Calculated properties

At the r2SCAN+rVV10 level, N2O adsorbed on bare NiSi(010), in the setting Pnma, whose b is the shortest axis (coverage 0.89 per nm², intact) (remark: the thin slab distorts; the surface is metastable, as it has a lower form; at best metastable, as a reacted form is lower in r2SCAN+rVV10; a bond of the surface opens) shows a shortest N-Ni bond length between adsorbate and surface of 1.93 Å, a shortest N-Si bond length between adsorbate and surface of 1.79 Å, a shortest O-Si bond length between adsorbate and surface of 1.73 Å, a largest Δd(N-O) on adsorption of 0.284 Å and a largest Δr(N–N) upon adsorption of 0.182 Å.

According to RPBE, NH3 adsorbate on the clean (100) surface of nickel (1.04 intact molecules per nm²) has a shortest N-Ni bond length between adsorbate and surface of 2.06 Å.

According to vdW-DF2, N(ads) on bare NiAl(110), atomic adsorption (1.08/nm² coverage) (remark: a bond of the surface opens) has a shortest N-Ni bond length between adsorbate and surface of 1.97 Å.